DFT results

Crystal & Symmetry & Functional & Remark & G/A (ballistic) across (001) [×10¹⁵ S/m²] & G/A (ballistic) across (110) [×10¹⁵ S/m²] & G/A (ballistic) across (111) [×10¹⁵ S/m²] & Orientation-averaged ballistic conductance per unit area [×10¹⁵ S/m²] \\
\hline
Ta & Im-3m, #229 & HSE & not checked against measurements & 1.72 & 1.65 & 1.66 & 1.68 \\